DFT results

Task: estimate the r²SCAN result for CoIr$_{2}$ [No. 8].
Answer: elastic tensor component C$_{46}$ 16.0 GPa

Task: estimate the r²SCAN+rVV10 result for C$_{4}$H$_{7}$NO$_{6}$P$_{2}$S$_{2}$ [No. 2].
Answer: electron DOS mass m$_{de}$ 6.3 mₑ, effective DOS N$_{c}$ (T = 300 K) 4e+20 cm^-3, energy distance from the lowest conduction band to the next 0.13 eV, hole effective mass m$_{p}$* 6.7 mₑ, hole density-of-states effective mass 5.2 mₑ and effective density of states in the valence band at 300 K 3e+20 cm^-3